{"compound": "Sc3InO", "space_group": "Pm-3m", "method": "WC", "density of electronic states g(E) within roughly 0.2 eV on either side of the Fermi level [states/eV per atom]": 0.675}
{"compound": "Ta3Ni", "space_group": "Pm-3n", "system": "on the lattice of Ta3Pd", "method": "r²SCAN+rVV10", "density of electronic states g(E) within roughly 0.2 eV on either side of the Fermi level [states/eV per atom]": 0.973, "maximum local spin moment [μB]": 0.000}
{"compound": "TaCo3Si5", "space_group": "I-4m2", "method": "DFT-HSE06", "density of electronic states g(E) within roughly 0.2 eV on either side of the Fermi level [states/eV per atom]": 0.227}
{"compound": "TaRu7", "space_group": "Fm-3m", "method": "mBEEF", "density of electronic states g(E) within roughly 0.2 eV on either side of the Fermi level [states/eV per atom]": 0.863}
{"compound": "WMn2Ge", "space_group": "P4/mmm", "method": "DFT-PBEsol", "density of electronic states g(E) within roughly 0.2 eV on either side of the Fermi level [states/eV per atom]": 0.445, "average Fermi velocity [10⁵ m/s]": 3.442, "Hill shear modulus [GPa]": 106.5, "Young's modulus (Voigt–Reuss–Hill average) [GPa]": 282.2, "elastic stiffness c11 [GPa]": 418.5, "elastic stiffness c12 [GPa]": 198.3}
{"compound": "WSnS2Se2", "space_group": "P-3m1", "method": "LDA+SOC", "density of electronic states g(E) within roughly 0.2 eV on either side of the Fermi level [states/eV per atom]": 0.298}
{"compound": "CuCdGe2As4", "space_group": "I-4", "system": "-2.4% biaxial strain in the (001) plane", "method": "WC", "remark": "doubtful: the average over energy may be far from the value at the Fermi level itself, and can even change the other way", "density of electronic states g(E) within roughly 0.2 eV on either side of the Fermi level [states/eV per atom]": 0.416}
{"compound": "NbIr", "space_group": "P4/mmm", "system": "+1% uniaxial strain along [001]", "method": "HSEsol", "density of electronic states g(E) within roughly 0.2 eV on either side of the Fermi level [states/eV per atom]": 0.616, "average Fermi velocity [10⁵ m/s]": 8.492}
{"compound": "NbPdNi2Si4", "space_group": "Pm", "method": "MN15-L", "density of electronic states g(E) within roughly 0.2 eV on either side of the Fermi level [states/eV per atom]": 0.338}
{"compound": "PtCo4Ni3", "space_group": "Pmm2", "system": "+2% biaxial strain in the (010) plane", "method": "DFT-PBEsol", "density of electronic states g(E) within roughly 0.2 eV on either side of the Fermi level [states/eV per atom]": 1.188, "electron spin polarization in an energy window around E_F [%]": -71.34, "maximum local spin moment [μB]": 1.759, "E(ε) − E(0) [meV atom⁻¹]": 7.605, "⟨σ_∥⟩ (tension positive) [GPa]": 5.107}
{"compound": "AuSn4P2", "space_group": "C2/m", "method": "DFT-HSE06", "density of electronic states g(E) within roughly 0.2 eV on either side of the Fermi level [states/eV per atom]": 0.254}
{"compound": "tantalum phosphide (TaP)", "space_group": "P-62m", "method": "rev-vdW-DF2", "density of electronic states g(E) within roughly 0.2 eV on either side of the Fermi level [states/eV per atom]": 0.401}
{"compound": "Ta5Rh", "space_group": "Cmmm", "system": "+2% uniaxial strain along [100]", "method": "HSE03", "density of electronic states g(E) within roughly 0.2 eV on either side of the Fermi level [states/eV per atom]": 0.599, "E(ε) − E(0) [meV atom⁻¹]": 3.482, "longitudinal stress in uniaxial tension (+) or compression (−) [GPa]": 3.059}
{"compound": "Ag3Pd2Sn", "space_group": "C2", "system": "pressurized to 5 GPa", "method": "r²SCAN+SOC", "density of electronic states g(E) within roughly 0.2 eV on either side of the Fermi level [states/eV per atom]": 0.315}
{"compound": "Ti2Rh", "space_group": "I4/mmm", "system": "-3% axial strain in the [001] direction", "method": "BLYP", "density of electronic states g(E) within roughly 0.2 eV on either side of the Fermi level [states/eV per atom]": 0.563, "average Fermi velocity [10⁵ m/s]": 3.703}
{"compound": "Fe5Co2Ni", "space_group": "R3m", "system": "(0001) plane strained biaxially by +3.6%", "method": "DFT-HSE06", "density of electronic states g(E) within roughly 0.2 eV on either side of the Fermi level [states/eV per atom]": 0.218, "electron spin polarization in an energy window around E_F [%]": 5.78, "maximum local spin moment [μB]": 3.308}